DFT results

At the LDA level, Cd3HgO4 (Pm-3m) shows an electronic density of states near the Fermi level (within about 0.4 eV) of 0.102 states/eV per atom, an ω_max(Γ) of the simulation cell of 400.1 cm-1 and a mixing energy relative to CdO and HgO in the Fm3̄m structure of 0.696 meV/atom. According to PBEsol, Ag₂PbSeTe₂ (Cmc2₁) has an electronic density of states near the Fermi level (within about 0.4 eV) of 0.597 states/eV per atom. At the PBEsol level, ZrTi2CuN (P4/mmm) shows an electronic density of states near the Fermi level (within about 0.4 eV) of 0.765 states/eV per atom and an ω_max(Γ) of the simulation cell of 693.0 cm-1. At the AM05 level, Zr2PtSi2 (Immm) shows an electronic density of states near the Fermi level (within about 0.4 eV) of 0.553 states/eV per atom. According to HSE06+D3(BJ), NbTeSe₄ (C2/c) has an electronic density of states near the Fermi level (within about 0.4 eV) of 0.348 states/eV per atom. According to optB88-vdW, La₂Co₂NiPtAs₄ (C222) has an electronic density of states near the Fermi level (within about 0.4 eV) of 0.752 states/eV per atom, a degree of spin polarisation around EF of -21.75 % and a max. atomic spin moment ms of 0.845 μ_B. At the HSE06 level, CoNi₂Pt₃Cu₆ (C2/m) shows an electronic density of states near the Fermi level (within about 0.4 eV) of 0.290 states/eV per atom, a degree of spin polarisation around EF of -11.90 % and a max. atomic spin moment ms of 2.140 μ_B. At the BEEF-vdW level, HfZr2Ti3Nb3Ga3 (Cmm2) shows an electronic density of states near the Fermi level (within about 0.4 eV) of 1.109 states/eV per atom and a mixing energy relative to HfTiNbGa and ZrTiNbGa in the P4mm structure of 0.336 meV/atom. According to LDA, CrAuSe₄ (P2/m) has an electronic density of states near the Fermi level (within about 0.4 eV) of 0.270 states/eV per atom and a max. atomic spin moment ms of 2.624 μ_B. At the r²SCAN level, HfTa₃In₈ (I4/mmm) shows an electronic density of states near the Fermi level (within about 0.4 eV) of 0.417 states/eV per atom and an ω_max(Γ) of the simulation cell of 175.7 cm-1. According to HSE06, VMo (P4/mmm) (3/3 superlattice) has an electronic density of states near the Fermi level (within about 0.4 eV) of 0.657 states/eV per atom. At the r²SCAN level, NaFeS₂ (C2/m) (remark: not the ground state; doubtful) shows an electronic density of states near the Fermi level (within about 0.4 eV) of 0.608 states/eV per atom and an ω_max(Γ) of the simulation cell of 469.6 cm-1.